| compound | symmetry | method | mean bond length between the Fe site and its 6 nearest neighbours [Å] |
|---|---|---|---|
| iron telluride FeTe5 | C2/m | PBEsol | 2.723 |